Computed values

With transition-state theory on optB88-vdW//r2SCAN+rVV10, we obtain for the reaction O-H* + CoCp2 → O-Co(C5H5)* + CpH (CoCp2 = bis(cyclopentadienyl)cobalt) at a full inhibitor layer of (dimethylamino)trimethylsilane (bound by SiMe3(NMe2) + H* → SiC3H9* + C2H7N; 2.8 per nm²), less one molecule per cell, on amorphous SiO₂ surface with an OH density of 4.1 nm⁻² (at a gas pressure of 10 Pa, in a 1.45 nm² simulation cell) (remark: not checked against measurements; one patch of a glass that a learned potential made; the slab has a lower form; with estimated vibrations) a log10 of the site-normalized net reaction rate in s⁻¹ at 150 °C, with competing channels neglected of -8.5, a log10 of the site-normalized net reaction rate in s⁻¹ at 250 °C, with competing channels neglected of -7.1 and a log10 of the site-normalized net reaction rate in s⁻¹ at 350 °C, with competing channels neglected of -6.2.